Computed values

Calculations on the reaction MoO2Cl2 → MoO2Cl* + Cl* at a full inhibitor layer of butanethiol (bound by BuSH → C4H9S* + H*; 0.8 per nm²) on bare amorphous HfO2 substrate (1.19 nm² cell) with r²SCAN+rVV10 (remark: not checked against measurements; an unconfirmed saddle; one patch of a glass that a learned potential made) yield a transition-state energy (relative to the separated reactants) of -1.42 eV and an activation barrier (from the adsorbed state) of 1.09 eV.
With r²SCAN with HSE06 band edges + a polaron self-interaction correction, we obtain for a substitutional B impurity at the Al site in Al5Y3O12 garnet (on the 24d site with 4 O neighbours at a mean 1.77 Å) (remark: a charge may not be stable; such peaks were too low in GaN) an emission peak if radiative (electron capture at charge +1) of 3.19 eV.